{"compound": "the reaction MoH(CO)* → MoH* + CO* on Mo(110)", "method": "rev-vdW-DF2", "remark": "this method puts whole depositions too far uphill", "reaction energy (each species adsorbed separately) [eV]": 0.53}
{"compound": "Ag", "space_group": "Fm3̄m", "system": "suspended 1.31 nm diameter [111]-oriented nanowire, 55 atoms per period", "method": "r2SCAN meta-GGA", "mean change in bond length on relaxing from the ideal cut [%]": -0.9, "largest distance between nuclei across the wire [Å]": 11.8}
{"compound": "Zr₆CoAs₂", "space_group": "P6̄2m", "system": "at the r2SCAN equilibrium geometry", "method": "LAK", "product ρλ of resistivity and mean free path (constant mean free path, along a) [×10⁻¹⁶ Ω m²]": 38.3, "product ρλ of resistivity and mean free path (constant mean free path, along c) [×10⁻¹⁶ Ω m²]": 7.32, "product ρλ of resistivity and mean free path (constant mean free path, from the conductivity's mean over directions) [×10⁻¹⁶ Ω m²]": 15.9}
{"compound": "InGaZnO₄ (amorphous, low density, 5.53 g/cm³)", "system": "O atom (bonded to 1 In and 2 Ga; 2.90 Å from the defect) at an O vacancy (charge +2; the missing O was bonded to 2 In and 1 Ga; nearest metals In at 2.2 Å, Ga at 2.3 Å, In at 2.4 Å, In at 3.3 Å and Ga at 3.6 Å)", "method": "HSE06 on r2SCAN geometries", "remark": "such values missed their lab check; a learned potential made the glass", "quadrupole coupling C_Q of ¹⁷O [MHz]": 6.04}
{"compound": "(2̄01) twin boundary in the monoclinic phase of HfO₂", "method": "r2SCAN meta-GGA", "remark": "from thin grains and few k-points, so it can be tenths of an eV off; the two grains' band edges are offset, which narrows the gap", "highest occupied level relative to the bulk valence band maximum [eV]": 0.02, "lowest empty level relative to the bulk conduction band minimum [eV]": 0.01}
{"compound": "BH₃* + F* → BH₂* + HF* on Ir(111) (7.8 F/nm² precoverage)", "system": "slab cell with a surface area of 1.03 nm²", "method": "r2SCAN+rVV10//rev-vdW-DF2", "remark": "the same calculation in rev-vdW-DF2 missed its lab check on clean surfaces' barriers", "activation barrier from the separately adsorbed reactants [eV]": 0.65, "energy of the transition state less that on the clean surface, both relative to the gas [eV]": 0.11}
{"compound": "O interstitial in 5:1:3 (In:Ga:Zn) amorphous In-Ga-Zn oxide", "system": "site forming a peroxide in charge state 0, one O bonded to Zn (1.97 Å) and In (2.35 Å), the other to two In (2.11 and 2.16 Å)", "method": "HSE06 hybrid DFT", "remark": "a learned potential made the glass; not checked against measurements, and a related check on crystals missed; a single hole may be bound too weakly; one site in one model", "transition level below conduction band (0/-1) [eV]": 0.39, "transition level below conduction band (-1/-2) [eV]": 0.73, "transition level above valence band (0/-1) [eV]": 1.65, "transition level above valence band (-1/-2) [eV]": 1.32}
{"compound": "supported Sn_3 cluster on a single layer of WSe₂", "system": "most stable structure located, not reacted with the substrate", "method": "GGA-PBEsol", "remark": "the same calculation in r2SCAN+rVV10 missed its lab check; the program warned about an electronic state", "binding energy per atom against free atoms (positive if bound) [eV]": 2.34}